When NH3* on Cl-precovered Ir(111), 7.8 Cl nm⁻² (1.03 nm² of surface per periodic cell) is calculated with rev-vdW-DF2 (remark: the layer rearranges into a higher form than its reference, and a lower one may exist; the search may have missed a lower arrangement of the layer), the d_min(N–Ir), adsorbate N to surface Ir is 2.10 Å and the r(N–H) within the adsorbate is 1.04 Å.